When ThCu₂ (P6/mmm) is calculated with r2SCAN meta-GGA, the calculated Eg is 0.0 eV.
We ran AM05 on ordered GaAl₀.₅In₀.₅O₃ (R3) and found that its calculated Eg is 2.7 eV.
When ordered Na₀.₂₅Li₀.₇₅F (Pm3̄m) is calculated with HSE06+D3(BJ), the calculated Eg is 10.2 eV.
We ran DFT (PBE) on a (001)-oriented film of elemental ruthenium (Ru) (about 10 Å thick, with Mo for the outermost Ru) and found that its calculated Eg is 0.0 eV.
We ran revPBE on HfGe₂SiO₈ (Pm) and found that its calculated Eg is 1.8 eV.
We ran GLLB-SC on a sheet of 3R-MoS2 (R3m) (2 layers) and found that its calculated Eg is 1.7 eV.
When the (001) surface of OsGa3 (P42/mnm) (6.7 Å film) is calculated with r2SCAN meta-GGA, the calculated Eg is 0.0 eV.
We ran HSE06@PBE on the (112̄0) face of ordered Mg₀.₂₅Cd₀.₅Zn₀.₂₅S (P3m1) (8.0 Å film) and found that its calculated Eg is 3.3 eV.
We ran DFT (PBE) on the (110) face of common salt (NaCl) (21.8 Å film) and found that its calculated Eg is 4.4 eV. Measurements on bulk NaCl (rock-salt, Fm-3m) find a band gap of 8.5 eV (approximate).
We ran HSE03 on the (110) face of chalcopyrite copper gallium ditelluride (8.5 Å film) and found that its calculated Eg is 1.5 eV. As measured, bulk CuGaTe2 (chalcopyrite, I-42d) has a band gap of 1.24 eV.
We ran HSE06@PBE on the (110) face of Na₂HgO₂ (I4/mmm) (9.8 Å film) and found that its calculated Eg is 3.3 eV.
We ran DFT (PBEsol) on a (110)-oriented film of PdSn₄ (about 8 Å thick) and found that its calculated Eg is 0.0 eV.